Computed values

Q: What does HSE06 give for cubic NaMoIn₂F₆ (Fm-3m, cubic)?
A: The V/N is 16.4 Å3/atom.

Task: estimate the HSE06 result for Y3Co2Zn (P4/mmm) (remark: doubtful).
Answer: bulk modulus 64 GPa

Q: What does PBEsol give for orthorhombic MnFePtNi₅ (Amm2, orthorhombic) (ε_[100] = +3%, uniaxial)?
A: The net magnetization is 1.21 Bohr magnetons per atom.

Q: What does r2SCAN give for monoclinic Ge₃Si₄C₃ (Cm, monoclinic) (+1.5% (100) biaxial strain)?
A: The length of lattice vector a is 18.23 Å, the b lattice parameter is 3.401 Å, the lattice parameter c is 4.878 Å, the theoretical density is 4.173 g cm⁻³, the avg. NN distance rNN is 2.021 Å and the minimum first-shell coordination distance d_min of C is 1.898 Å.

Task: estimate the PBEsol result for ScInS2 (P63/mmc).
Answer: enthalpy of formation -1.36 eV/atom

Q: What does rMS-RPBEl give for rhombohedral SrMg₂Au₂Sn₂ (R-3m, rhombohedral)?
A: The enthalpy of formation is -0.58 eV/atom.

Task: estimate the HSE06 result for cubic Na₃P (Pm-3m, cubic).
Answer: electron band mass 0.24 m0

Task: estimate the PBE0@PBE result for trigonal ordered Cd₀.₅Zn₀.₅S (P3m1, trigonal) (+1% (0001) biaxial strain).
Answer: theoretical band-gap energy 3.16 eV